Computed values

| compound | case | method | remark | result |
|---|---|---|---|---|
| thermal ALD of rhodium on (111)-oriented rhodium by sequential exposure to Rh(C$_{2}$H$_{4}$)$_{2}$(acetylacetonate) and B$_{2}$H$_{6}$ | doses: 10 Pa for 2 s then 100 Pa for 10 s, with 5 s purges, acac: acetylacetonate | a mean-field microkinetic model on optB88-vdW//rev-vdW-DF2 (worse than guessing on published processes) | this model missed its lab check; the model has no sink for the precursor's carbon, so any that stays limits growth; saturation is unsure, as dense layers rebuild the surface; no growth of Rh, with solid B favoured; that may be false, as this functional puts deposition too far uphill; not yet steady | net Rh growth per cycle (100 °C) 0.0055 atoms/nm²; net Rh growth per cycle (300 °C) 0.0080 atoms/nm² |
| thermal ALD of RhSi on Si-terminated MnP-type RhSi(011) (axes b < a < c) from Rh(Me-amd)(CO)2, then SiH3N(CH3)2 | doses: 10 Pa for 2 s then 100 Pa for 10 s, with 5 s purges, Me-amd: N,N'-dimethylacetamidinate | a mean-field microkinetic model on RPBE//rev-vdW-DF2 (worse than guessing on published processes) | this model missed its lab check; growth from the precursor alone may be false; the precursor already loosens a ligand as it lands; the model has no sink for the precursor's carbon, so any that stays limits growth; no growth of RhSi, with solid Si3N4 favoured; that may be false, as this functional puts deposition too far uphill; not yet steady | net Rh growth per cycle (100 °C) 0.011 atoms/nm²; net Si growth per cycle (100 °C) 0.00 atoms/nm² |